Computed values

We ran r2SCAN meta-GGA on Hf₄ZrC₅ (I4/m) and found that its shear modulus is 189 GPa and its elastic modulus (E) is 451 GPa.
When FePd₇ (I4/mmm) is calculated with r2SCAN meta-GGA, the theoretical density is 11.31 g/cm3, the energy relative to competing phases is 5 meV atom⁻¹, the cohesive energy E_c is 4.27 eV per atom and the DOS(E_F) is 0.73 per eV per atom.
We ran r2SCAN+rVV10 on GeNb₂Te₄ (P2₁/c) and found that its cell volume per atom is 26.4 Å³ per atom.
When Mg₄TeS₃ (Pm3̄m) is calculated with r2SCAN meta-GGA, the shear modulus is 48 GPa and the elastic modulus (E) is 116 GPa.
When Pb₄Bi₂Se₇ (R3̄m) is calculated with r2SCAN+rVV10, the cell volume per atom is 29.0 Å³ per atom.
We ran r2SCAN meta-GGA on Ta₇Nb(100) (I4/mmm) and found that its work function Φ is 4.81 eV.
We ran r2SCAN meta-GGA on the (110) surface of BaPdGe3 (I4mm) and found that its surface formation energy is 0.74 J/m2.
When a neutral Se-site vacancy in In₂ZrSe₃ (P2₁/m) (Se-rich) is calculated with r2SCAN+rVV10, the formation energy is 2.64 eV.